Relaxed structures from a DFT study of Si on C's site near the interface of nitrided SiO2 on the polar faces of 4H-SiC

They can include metastable forms and reference structures, such as a clean host or a free molecule. Learned potentials proposed many of the starting structures, and made any amorphous part.

A periodic cell (C82H3N13O62Si123, charge -1, net moment 1 μB), relaxed in r2SCAN:
283
Lattice="11.0972 0 0 -0.4268 11.089 0 -0.4669 -0.38 26.8402" pbc="T T T"
C 8.013 0.743 0.554
C 6.388 6.506 0.584
C 2.037 2.078 0.714
C 0.202 7.976 0.672
N 5.437 9.677 0.725
C 10.147 2.968 0.795
C 3.335 7.351 0.844
Si 5.07 7.9 0.813
N 5.02 1.432 0.924
C 1.22 5.082 0.88
N 8.384 8.822 0.883
N 2.468 10.287 0.945
N 10.557 10.998 0.914
N 7.113 3.632 0.976
N 4.201 4.322 0.96
N 9.265 5.839 0.999
Si 7.122 10.053 1.238
Si 9.75 1.171 1.314
Si 2.021 8.568 1.292
Si 10.057 9.316 1.311
Si 4.151 10.806 1.334
Si 1.592 0.349 1.373
Si 6.696 1.935 1.355
Si 3.764 2.634 1.357
Si 0.778 3.362 1.427
Si 8.793 4.16 1.427
Si 5.846 4.807 1.411
Si 2.956 5.585 1.374
Si 8.06 7.1 1.367
Si -0.141 6.272 1.457
Si 5.014 7.778 3.041
C 9.704 1.174 3.223
C 6.729 1.857 3.249
C 1.909 8.548 3.228
C 10.104 9.276 3.227
C 7.172 10.098 3.183
C 4.135 10.823 3.241
C 1.578 0.408 3.265
C 3.711 2.634 3.262
C 0.738 3.342 3.299
C 8.844 4.108 3.303
C 5.889 4.778 3.298
C 2.845 5.535 3.29
C -0.092 6.305 3.318
C 8.054 7.057 3.266
Si 8.852 10.543 3.847
Si 6.284 0.155 3.882
Si 3.285 0.928 3.886
Si 0.304 1.632 3.891
Si 8.418 2.377 3.891
Si 5.447 3.073 3.893
Si 2.43 3.842 3.91
Si 10.558 4.583 3.919
Si 7.569 5.345 3.92
Si 1.609 6.81 3.903
Si 9.732 7.548 3.9
Si 6.906 8.376 3.929
Si 3.562 9.163 3.905
Si 0.686 9.772 3.879
Si 4.54 5.874 3.973
C 6.282 0.149 5.794
C 3.294 0.897 5.792
C 0.304 1.628 5.79
C 8.418 2.371 5.793
C 5.44 3.102 5.795
C 2.446 3.848 5.808
C 10.556 4.589 5.809
C 7.563 5.345 5.812
C 4.58 6.043 5.844
C 1.601 6.811 5.809
C 9.704 7.554 5.799
C 6.744 8.31 5.824
C 3.695 9.044 5.807
C 0.723 9.761 5.787
C 8.842 10.508 5.765
Si 1.585 0.391 6.402
Si 9.696 1.133 6.401
Si 6.714 1.872 6.42
Si 3.731 2.619 6.414
Si 0.739 3.353 6.415
Si 8.84 4.104 6.409
Si 5.865 4.826 6.441
Si 2.872 5.571 6.436
Si -0.115 6.322 6.412
Si 8.003 7.064 6.439
Si 5.004 7.8 6.388
Si 2.001 8.535 6.436
Si 10.119 9.279 6.415
Si 7.144 10.026 6.432
Si 4.143 10.757 6.428
C 1.589 0.383 8.289
C 9.694 1.122 8.287
C 6.713 1.877 8.319
C 3.738 2.619 8.3
C 0.739 3.353 8.303
C 8.834 4.103 8.29
C 5.858 4.83 8.33
C 2.877 5.575 8.315
C -0.128 6.323 8.298
C 7.992 7.055 8.333
C 4.998 7.793 8.304
C 2.005 8.527 8.337
C 10.121 9.276 8.316
C 7.134 10.017 8.325
C 4.144 10.748 8.327
Si -0.113 -0.089 8.941
Si 7.992 0.647 8.949
Si 5.003 1.384 8.95
Si 2.038 2.096 8.896
Si 10.098 2.853 8.878
Si 7.14 3.606 8.948
Si 1.165 5.109 8.904
Si 9.275 5.816 8.944
Si 6.276 6.562 8.947
Si 4.149 4.341 8.956
Si 3.293 7.295 8.958
Si 0.293 8.036 8.96
Si 8.417 8.787 8.951
Si 5.424 9.509 8.95
Si 2.433 10.252 8.961
C 10.089 2.849 10.731
C 7.992 0.647 10.848
C 4.997 1.38 10.848
C 2.047 2.082 10.761
C 7.143 3.609 10.847
C 1.165 5.118 10.767
C 9.275 5.811 10.85
C 6.277 6.557 10.849
C 8.419 8.791 10.847
C -0.107 -0.084 10.851
C 4.15 4.34 10.867
C 3.284 7.284 10.871
C 0.281 8.03 10.873
C 5.417 9.495 10.857
C 2.426 10.243 10.876
Si 0.734 3.347 11.167
Si 7.992 7.059 11.447
Si 1.592 0.407 11.511
Si 9.712 1.157 11.452
Si 6.704 1.885 11.456
Si 3.707 2.612 11.473
Si 8.869 4.075 11.455
Si 5.867 4.834 11.489
Si 2.847 5.553 11.496
Si -0.12 6.288 11.5
Si 4.988 7.762 11.503
Si 1.988 8.508 11.494
Si 10.122 9.293 11.488
Si 7.123 10.01 11.465
Si 4.143 10.737 11.471
C 0.734 3.338 12.893
C 6.687 1.892 13.326
C 7.998 7.067 13.313
C 9.728 1.181 13.354
C 3.689 2.619 13.384
C 8.901 4.06 13.381
C 5.902 4.839 13.407
C 2.824 5.512 13.433
C 4.969 7.729 13.43
C 1.971 8.495 13.38
C 10.116 9.323 13.399
C 7.114 10.016 13.354
C 4.139 10.719 13.363
C 1.593 0.425 13.506
C -0.129 6.263 13.454
Si 0.361 1.848 13.917
Si 8.407 2.366 13.948
Si 2.215 3.746 13.903
Si -0.373 4.394 13.92
Si 7.657 5.342 13.937
Si 3.686 8.99 13.943
Si 6.259 0.165 13.955
Si 3.335 0.894 14.014
Si 5.423 3.133 14.003
Si 9.676 7.595 13.969
Si 6.7 8.272 13.984
Si 8.808 10.562 13.961
Si 4.547 5.966 14.07
Si 1.567 6.742 14.084
Si 0.723 9.751 14.084
C 0.739 3.312 15.214
H 6.711 8.267 15.466
O 3.636 0.965 15.64
O 8.387 2.193 15.59
O 7.924 5.476 15.554
O 3.49 8.943 15.568
O 8.559 10.742 15.599
N 6.305 0.404 15.699
O 4.524 5.661 15.71
N 9.494 7.798 15.68
N 5.374 3.096 15.765
N 0.745 9.431 15.833
N 1.629 6.796 15.858
Si 7.923 0.752 16.214
Si 5.058 1.453 16.299
H 0.725 3.287 16.304
Si 2.139 8.431 16.309
Si 8.962 6.346 16.442
Si 4.997 4.481 16.749
O 10.329 5.457 16.683
Si -0.616 8.784 16.71
Si 0.597 6.249 17.158
O 6.11 5.177 17.707
O 0.029 7.677 17.719
O 7.907 0.853 17.794
O 8.191 6.802 17.758
O 2.606 8.387 17.833
O 9.785 9.698 17.844
O 4.908 1.48 17.911
O 3.927 3.896 17.863
Si 6.846 6.354 18.529
O 1.144 5.622 18.565
O 5.913 7.665 18.718
Si 4.001 2.539 18.77
O 0.248 0.662 18.886
O 2.512 1.949 18.967
Si 7.599 0.344 19.291
O 5.987 10.321 19.321
O 2.028 10.38 19.348
Si 10.003 10.455 19.254
Si 2.443 8.815 19.373
Si 1.712 0.713 19.591
Si 5.503 8.826 19.777
O 8.542 10.771 19.79
O 7.401 5.791 19.925
O 10.098 6.176 20.038
Si 0.646 6.323 19.989
O 3.914 8.761 20.033
O 1.397 7.787 20.075
O 7.392 1.676 20.171
O 4.655 2.693 20.224
O -0.383 9.796 20.59
Si 8.782 5.48 20.715
O 8.87 3.85 20.813
O 1.453 0.824 21.197
O 6.228 8.465 21.167
O 1.118 5.548 21.316
Si 7.896 2.67 21.359
Si 5.1 2.485 21.767
Si 0.228 10.645 21.865
O 6.51 3.276 21.96
O 5.382 0.939 22.202
O 8.572 6.07 22.184
O 7.597 10.465 22.165
O 8.693 1.845 22.504
Si 6.673 9.199 22.524
O 3.903 2.969 22.702
O 10.541 0.036 22.794
O 1.265 9.863 22.821
Si 1.326 5.759 22.916
Si 8.99 0.338 23.023
O 2.461 6.9 23.135
O 1.832 4.318 23.427
O 7.52 8.178 23.398
O 5.404 9.726 23.364
Si 7.753 6.589 23.457
Si 5.287 0.133 23.614
O 6.313 5.848 23.558
O -0.06 6.171 23.661
O 3.754 0.003 24.026
Si 3.149 3.599 23.982
Si 2.005 10.194 24.242
O 8.634 0.028 24.586
O 4.281 4.526 24.665
Si 2.759 7.242 24.725
O 6.153 0.868 24.794
Si 5.27 5.786 24.791
O 8.656 6.398 24.753
O 4.409 7.159 24.946
O 2.614 2.479 25.021
O 2.368 8.811 24.962
Si 10.199 6.056 25.051
O 1.501 0.057 25.165
O -0.071 2.086 25.207
O 8.287 2.397 25.342
O 10.098 4.463 25.434
Si 7.618 0.896 25.524
O 2.013 6.162 25.583
Si 1.415 1.599 25.674
Si 9.766 2.925 25.811
O 6.239 5.68 26.091
O -0.437 7.234 26.108
H 0.815 4.728 26.633

A periodic cell (C82H3N13O62Si123), relaxed in r2SCAN:
283
Lattice="11.0972 0 0 -0.4268 11.089 0 -0.4669 -0.38 26.8402" pbc="T T T"
Si 5.118 7.895 0.308
C 8.03 0.737 0.532
C 6.44 6.49 0.587
C 2.054 2.067 0.714
C 0.262 7.959 0.688
N 5.471 9.611 0.687
C 10.171 2.966 0.785
N 5.031 1.402 0.917
C 1.267 5.087 0.894
N 8.424 8.803 0.861
N 2.49 10.259 0.947
N 10.576 10.986 0.902
N 7.125 3.62 0.972
N 4.223 4.31 0.963
N 9.298 5.825 0.987
C 3.649 7.408 1.248
Si 7.156 10.037 1.203
Si 9.765 1.161 1.303
Si 6.708 1.919 1.349
Si 10.094 9.306 1.315
Si 4.162 10.779 1.333
Si 1.603 0.333 1.369
Si 3.776 2.614 1.361
Si 0.801 3.356 1.436
Si 8.811 4.147 1.424
Si 5.864 4.79 1.421
Si 3.007 5.574 1.433
Si 8.101 7.084 1.353
Si 2.091 8.552 1.372
Si -0.112 6.258 1.467
Si 4.78 7.72 2.863
C 7.14 10.072 3.136
C 9.688 1.15 3.208
C 6.721 1.845 3.238
C 8.023 7.042 3.236
C 10.088 9.262 3.221
C 4.131 10.798 3.235
C 1.572 0.389 3.258
C 3.706 2.615 3.259
C 0.727 3.32 3.3
C 8.838 4.093 3.293
C 5.876 4.771 3.298
C 2.822 5.497 3.322
C -0.11 6.292 3.322
C 1.884 8.541 3.267
Si 6.796 8.334 3.772
Si 8.825 10.516 3.833
Si 6.27 0.144 3.869
Si 3.276 0.911 3.884
Si 0.289 1.61 3.888
Si 8.41 2.36 3.885
Si 5.437 3.06 3.894
Si 2.414 3.81 3.927
Si 10.547 4.566 3.923
Si 7.558 5.325 3.911
Si 1.586 6.789 3.928
Si 9.704 7.54 3.897
Si 3.534 9.16 3.95
Si 0.66 9.764 3.894
Si 4.518 5.856 3.991
C 6.668 8.28 5.711
C 8.81 10.486 5.745
C 6.258 0.138 5.775
C 3.276 0.88 5.786
C 0.282 1.608 5.783
C 8.401 2.355 5.781
C 5.422 3.087 5.789
C 2.426 3.824 5.814
C 10.538 4.572 5.806
C 7.544 5.324 5.796
C 4.558 6.028 5.846
C 1.577 6.795 5.819
C 9.672 7.541 5.787
C 3.668 9.033 5.822
C 0.695 9.748 5.79
Si 1.564 0.377 6.405
Si 9.672 1.112 6.394
Si 6.697 1.858 6.415
Si 3.714 2.602 6.418
Si 0.717 3.333 6.418
Si 8.822 4.087 6.405
Si 5.847 4.809 6.441
Si 2.848 5.55 6.441
Si -0.144 6.307 6.415
Si 7.959 7.051 6.398
Si 4.969 7.782 6.386
Si 1.971 8.523 6.447
Si 10.09 9.264 6.412
Si 7.105 9.996 6.387
Si 4.124 10.748 6.433
C 1.57 0.37 8.286
C 9.673 1.105 8.275
C 6.694 1.861 8.308
C 3.72 2.605 8.298
C 0.718 3.338 8.299
C 8.813 4.09 8.28
C 5.839 4.816 8.324
C 2.856 5.56 8.314
C -0.151 6.312 8.293
C 7.961 7.049 8.299
C 4.977 7.779 8.293
C 1.983 8.515 8.338
C 10.098 9.263 8.308
C 7.108 9.99 8.289
C 4.126 10.737 8.324
Si -0.132 -0.103 8.937
Si 7.971 0.626 8.931
Si 4.985 1.372 8.95
Si 2.02 2.083 8.896
Si 10.077 2.839 8.873
Si 7.121 3.59 8.944
Si 1.142 5.096 8.902
Si 9.248 5.808 8.93
Si 6.255 6.549 8.94
Si 8.393 8.773 8.937
Si 5.404 9.494 8.943
Si 4.13 4.327 8.957
Si 3.272 7.282 8.957
Si 0.27 8.024 8.96
Si 2.414 10.241 8.963
C 10.071 2.837 10.723
C -0.123 -0.095 10.844
C 7.974 0.632 10.833
C 4.981 1.37 10.844
C 2.031 2.072 10.758
C 7.126 3.596 10.839
C 1.147 5.108 10.763
C 9.254 5.803 10.836
C 6.261 6.547 10.84
C 8.4 8.78 10.834
C 5.4 9.484 10.847
C 4.134 4.329 10.865
C 3.267 7.273 10.866
C 0.263 8.02 10.868
C 2.41 10.233 10.873
Si 0.717 3.336 11.163
Si 9.695 1.145 11.443
Si 8.852 4.066 11.446
Si 7.975 7.05 11.441
Si 1.576 0.398 11.51
Si 6.688 1.873 11.45
Si 3.691 2.602 11.473
Si 5.853 4.824 11.485
Si 2.831 5.543 11.495
Si -0.138 6.279 11.496
Si 4.973 7.752 11.497
Si 1.972 8.498 11.492
Si 10.104 9.284 11.482
Si 7.106 9.999 11.459
Si 4.128 10.728 11.468
C 0.721 3.329 12.888
C 9.713 1.172 13.344
C 6.674 1.884 13.32
C 7.987 7.061 13.308
C 7.1 10.009 13.348
C 3.677 2.612 13.383
C 8.889 4.053 13.369
C 5.892 4.833 13.402
C 2.812 5.504 13.433
C 4.958 7.722 13.421
C 1.958 8.487 13.377
C 10.103 9.316 13.393
C 4.127 10.713 13.36
C 1.581 0.419 13.502
C -0.142 6.255 13.451
Si 0.346 1.84 13.912
Si 8.395 2.36 13.937
Si 2.2 3.738 13.902
Si -0.387 4.385 13.914
Si 7.65 5.335 13.934
Si 3.675 8.984 13.935
Si 6.247 0.159 13.955
Si 3.323 0.888 14.016
Si 5.412 3.128 14
Si 9.666 7.588 13.965
Si 6.687 8.265 13.979
Si 8.794 10.555 13.955
Si 4.538 5.962 14.065
Si 1.556 6.735 14.086
Si 0.711 9.745 14.079
C 0.723 3.303 15.21
O 7.937 5.466 15.55
H 6.699 8.258 15.46
O 3.63 0.964 15.641
O 8.379 2.193 15.579
O 3.487 8.94 15.56
O 8.547 10.739 15.593
N 6.296 0.405 15.7
O 4.529 5.67 15.707
N 9.499 7.79 15.678
N 5.366 3.1 15.763
N 0.741 9.43 15.828
N 1.625 6.796 15.864
Si 7.917 0.755 16.207
Si 5.051 1.458 16.3
H 0.708 3.278 16.299
Si 2.136 8.434 16.302
Si 8.974 6.337 16.439
Si 5.003 4.491 16.744
O 10.341 5.453 16.705
Si -0.617 8.784 16.707
Si 0.602 6.256 17.174
O 6.118 5.187 17.708
O 0.029 7.685 17.729
O 7.914 0.871 17.788
O 8.209 6.799 17.757
O 2.61 8.403 17.828
O 9.79 9.71 17.838
O 4.905 1.495 17.916
O 3.934 3.918 17.866
Si 6.861 6.363 18.523
O 1.156 5.649 18.593
O 5.939 7.681 18.718
Si 4.012 2.566 18.773
O 0.273 0.673 18.885
O 2.523 1.986 18.995
Si 10.02 10.469 19.243
Si 7.621 0.369 19.287
O 6.012 10.343 19.327
O 2.066 10.411 19.347
Si 2.47 8.846 19.361
Si 1.733 0.733 19.594
Si 5.528 8.846 19.768
O 8.567 10.805 19.79
O 7.422 5.815 19.927
Si 0.681 6.37 20.008
O 3.939 8.78 20.026
O 10.136 6.211 20.104
O 1.423 7.834 20.085
O 7.413 1.702 20.172
O 4.67 2.736 20.231
O -0.368 9.801 20.581
Si 8.798 5.503 20.718
O 8.905 3.876 20.802
O 1.473 0.824 21.205
O 6.248 8.489 21.169
Si 7.933 2.698 21.349
O 1.204 5.636 21.354
Si 5.138 2.523 21.76
Si 0.241 10.644 21.855
O 6.549 3.312 21.964
O 7.588 10.539 22.145
O 5.41 0.974 22.19
O 8.547 6.056 22.203
O 8.739 1.888 22.5
Si 6.702 9.251 22.503
O 3.97 3.027 22.735
O 10.557 0.034 22.79
O 1.276 9.856 22.826
Si 9.014 0.374 23.008
Si 1.38 5.787 22.951
O 2.586 6.856 23.291
O 7.603 8.26 23.369
O 5.431 9.745 23.372
O 1.838 4.337 23.473
Si 7.773 6.668 23.452
Si 5.317 0.165 23.596
O 6.257 6.045 23.584
O 0.009 6.235 23.704
O 3.776 0.045 23.99
Si 3.17 3.62 23.993
Si 2.032 10.241 24.219
O 8.654 0.053 24.57
O 4.238 4.646 24.677
O 8.669 6.435 24.747
O 6.172 0.898 24.785
Si 5.327 5.787 24.857
Si 2.705 7.291 24.86
O 2.66 2.504 25.043
O 2.453 8.88 24.975
Si 10.211 6.082 25.064
O 1.531 0.086 25.154
O -0.033 2.123 25.198
O 8.311 2.42 25.335
O 10.117 4.488 25.425
O 4.45 7.192 25.372
Si 7.64 0.917 25.51
Si 1.443 1.623 25.678
Si 9.791 2.944 25.804
O 2.017 6.302 25.823
O 6.333 5.6 26.1
O -0.431 7.254 26.127
H 0.85 4.728 26.648

A periodic cell (C82H3N13O62Si123, charge +1, net moment 1 μB), relaxed in r2SCAN:
283
Lattice="11.0972 0 0 -0.4268 11.089 0 -0.4669 -0.38 26.8402" pbc="T T T"
Si 5.127 7.892 0.267
C 8.029 0.738 0.528
C 6.446 6.489 0.566
C 2.054 2.063 0.708
C 0.263 7.954 0.679
N 5.476 9.6 0.684
C 10.171 2.967 0.781
N 5.03 1.391 0.918
C 1.269 5.086 0.889
N 8.427 8.804 0.856
N 2.493 10.251 0.942
N 10.577 10.985 0.899
N 7.121 3.621 0.972
N 4.222 4.304 0.957
N 9.298 5.825 0.985
C 3.671 7.408 1.245
Si 7.163 10.039 1.191
Si 9.765 1.163 1.296
Si 6.708 1.917 1.34
Si 3.773 2.605 1.346
Si 8.105 7.085 1.34
Si 10.098 9.306 1.306
Si 4.165 10.768 1.312
Si 1.603 0.33 1.357
Si 0.8 3.353 1.427
Si 8.812 4.147 1.417
Si 5.864 4.795 1.393
Si 3.01 5.572 1.41
Si 2.094 8.543 1.351
Si -0.112 6.256 1.46
Si 4.791 7.735 2.824
C 7.144 10.077 3.131
C 9.688 1.152 3.203
C 6.716 1.859 3.234
C 3.711 2.603 3.25
C 8.024 7.047 3.228
C 10.093 9.26 3.215
C 4.148 10.751 3.225
C 1.575 0.382 3.251
C 0.727 3.321 3.295
C 8.831 4.096 3.289
C 5.864 4.828 3.282
C 2.825 5.501 3.313
C -0.116 6.289 3.317
C 1.888 8.526 3.26
Si 6.811 8.339 3.782
Si 8.833 10.519 3.834
Si 6.276 0.147 3.876
Si 3.269 0.895 3.888
Si 0.289 1.61 3.888
Si 8.411 2.364 3.886
Si 5.426 3.071 3.895
Si 2.409 3.799 3.929
Si 10.542 4.565 3.923
Si 7.562 5.338 3.913
Si 1.57 6.781 3.934
Si 9.705 7.541 3.897
Si 0.658 9.763 3.896
Si 4.48 5.848 4.027
Si 3.493 9.148 3.985
C 6.667 8.282 5.712
C 8.811 10.486 5.742
C 6.259 0.14 5.774
C 3.278 0.877 5.782
C 0.284 1.606 5.779
C 8.402 2.356 5.779
C 5.421 3.095 5.783
C 2.426 3.824 5.81
C 10.537 4.571 5.803
C 7.543 5.328 5.794
C 1.572 6.793 5.819
C 9.671 7.541 5.785
C 3.663 9.029 5.827
C 0.696 9.746 5.788
C 4.551 6.032 5.851
Si 1.563 0.376 6.411
Si 9.674 1.112 6.397
Si 6.701 1.862 6.418
Si 3.715 2.603 6.422
Si 0.714 3.331 6.422
Si 8.823 4.086 6.409
Si 5.855 4.81 6.45
Si -0.15 6.305 6.421
Si 7.962 7.052 6.406
Si 4.975 7.786 6.403
Si 10.089 9.263 6.418
Si 7.109 10 6.394
Si 4.129 10.752 6.442
Si 2.837 5.549 6.456
Si 1.962 8.516 6.462
C 1.571 0.37 8.285
C 9.674 1.106 8.274
C 6.692 1.864 8.305
C 3.72 2.605 8.296
C 0.718 3.338 8.297
C 8.812 4.091 8.28
C 5.837 4.818 8.323
C 2.855 5.56 8.317
C -0.153 6.312 8.294
C 7.96 7.05 8.3
C 4.976 7.78 8.296
C 1.982 8.514 8.341
C 10.098 9.263 8.307
C 7.108 9.991 8.289
C 4.125 10.736 8.323
Si -0.133 -0.102 8.942
Si 7.972 0.628 8.936
Si 2.019 2.083 8.9
Si 10.077 2.839 8.877
Si 7.122 3.591 8.949
Si 1.139 5.096 8.909
Si 9.248 5.808 8.938
Si 6.257 6.55 8.948
Si 8.394 8.774 8.943
Si 4.986 1.373 8.954
Si 4.13 4.326 8.964
Si 3.271 7.282 8.967
Si 0.268 8.024 8.968
Si 5.406 9.496 8.951
Si 2.413 10.242 8.97
C 10.071 2.838 10.723
C -0.123 -0.094 10.844
C 7.974 0.633 10.832
C 4.98 1.37 10.843
C 2.031 2.072 10.758
C 7.126 3.597 10.838
C 1.147 5.109 10.764
C 9.254 5.804 10.837
C 6.261 6.547 10.841
C 8.399 8.781 10.835
C 5.401 9.485 10.848
C 4.133 4.33 10.865
C 3.267 7.273 10.868
C 0.263 8.02 10.87
C 2.41 10.234 10.874
Si 0.716 3.336 11.168
Si 9.695 1.145 11.448
Si 7.975 7.051 11.447
Si 1.575 0.398 11.516
Si 6.688 1.873 11.455
Si 3.691 2.603 11.478
Si 8.852 4.067 11.452
Si 5.852 4.824 11.491
Si 2.83 5.542 11.502
Si -0.139 6.279 11.503
Si 4.973 7.753 11.504
Si 1.971 8.499 11.498
Si 10.104 9.284 11.488
Si 7.106 10 11.464
Si 4.128 10.729 11.474
C 0.72 3.329 12.891
C 9.713 1.173 13.345
C 6.673 1.885 13.32
C 7.987 7.062 13.309
C 7.1 10.01 13.349
C 3.677 2.613 13.383
C 8.889 4.053 13.37
C 5.892 4.834 13.403
C 2.812 5.505 13.434
C 4.958 7.723 13.422
C 1.958 8.488 13.377
C 10.103 9.317 13.395
C 4.128 10.714 13.36
C 1.581 0.419 13.502
C -0.142 6.255 13.452
Si 0.346 1.84 13.915
Si 8.395 2.361 13.941
Si 2.2 3.738 13.905
Si -0.387 4.386 13.919
Si 7.65 5.335 13.938
Si 3.675 8.985 13.938
Si 6.247 0.16 13.959
Si 3.323 0.888 14.019
Si 5.412 3.129 14.004
Si 9.666 7.589 13.969
Si 6.687 8.265 13.983
Si 8.794 10.555 13.959
Si 4.538 5.962 14.068
Si 1.556 6.736 14.089
Si 0.711 9.745 14.083
C 0.723 3.302 15.212
H 6.698 8.259 15.464
O 3.63 0.965 15.642
O 8.379 2.193 15.58
O 7.938 5.466 15.55
O 3.486 8.943 15.56
O 8.547 10.74 15.595
N 6.296 0.407 15.701
O 4.529 5.671 15.707
N 9.498 7.79 15.679
N 5.366 3.101 15.764
N 0.741 9.43 15.829
N 1.628 6.798 15.863
Si 7.917 0.755 16.212
Si 5.05 1.458 16.304
H 0.709 3.276 16.301
Si 2.137 8.436 16.307
Si 8.975 6.335 16.441
Si 5.003 4.493 16.747
O 10.344 5.452 16.699
Si -0.618 8.784 16.71
Si 0.605 6.255 17.172
O 6.118 5.187 17.708
O 0.031 7.684 17.728
O 7.914 0.871 17.792
O 8.212 6.795 17.761
O 2.612 8.403 17.83
O 9.786 9.709 17.839
O 4.904 1.497 17.918
O 3.93 3.92 17.864
Si 6.862 6.362 18.525
O 1.161 5.647 18.589
O 5.943 7.681 18.719
Si 4.011 2.569 18.773
O 0.276 0.669 18.884
O 2.524 1.987 19.002
Si 10.02 10.469 19.242
Si 7.623 0.37 19.292
O 6.014 10.343 19.335
Si 2.473 8.845 19.364
O 2.068 10.41 19.352
Si 1.734 0.732 19.595
O 8.997 -0.28 19.796
Si 5.53 8.844 19.769
O 7.423 5.812 19.929
Si 0.684 6.368 20.002
O 3.942 8.777 20.03
O 10.141 6.209 20.099
O 1.428 7.83 20.088
O 7.414 1.703 20.177
O 4.674 2.746 20.229
O -0.369 9.795 20.579
Si 8.803 5.504 20.713
O 8.911 3.879 20.811
O 1.47 0.822 21.207
O 6.247 8.484 21.172
Si 7.938 2.699 21.351
O 1.205 5.629 21.35
Si 5.144 2.529 21.754
Si 0.24 10.639 21.849
O 6.555 3.312 21.971
O 7.583 10.538 22.149
O 5.407 0.978 22.187
O 8.56 6.071 22.198
O 8.744 1.887 22.505
Si 6.695 9.251 22.503
O 3.975 3.033 22.734
O 10.559 0.023 22.794
O 1.276 9.851 22.824
Si 1.375 5.778 22.942
Si 9.017 0.371 23.003
O 2.581 6.843 23.302
Si 7.773 6.672 23.44
O 7.588 8.262 23.383
O 5.423 9.748 23.372
O 1.832 4.333 23.484
Si 5.312 0.169 23.588
O 6.26 6.034 23.567
O 0.014 6.233 23.71
O 3.772 0.054 23.992
Si 3.17 3.617 23.987
Si 2.032 10.244 24.208
O 8.659 0.057 24.57
O 4.229 4.648 24.685
O 8.662 6.434 24.744
O 6.166 0.898 24.786
Si 5.332 5.778 24.836
Si 2.699 7.298 24.858
O 2.663 2.503 25.046
O 2.46 8.886 24.973
Si 10.202 6.081 25.054
O 1.529 0.08 25.156
O -0.035 2.124 25.196
O 8.303 2.426 25.339
O 10.114 4.49 25.431
O 4.459 7.193 25.361
Si 7.638 0.919 25.496
Si 1.442 1.62 25.665
Si 9.788 2.944 25.795
O 2.032 6.337 25.868
O 6.339 5.598 26.084
O -0.431 7.251 26.124
H 0.845 4.727 26.641
